Calculated properties

hybrid DFT (HSE06) gives rutile CrO2 in P42/mnm a calculated energy gap for one spin direction of 3.77 eV.
r2SCAN+rVV10 gives RbTl₂AsBr₆ in R3̄ a DOS-weighted average of E − E$_{VBM}$ over occupied As 4s states of -9.26 eV, an As 4p electron count per atom (filled states) of 2.4, a Br 4p electron count per atom (filled states) of 5.4 and a DOS-weighted average of E − E$_{VBM}$ over occupied Br 4p states of -1.52 eV.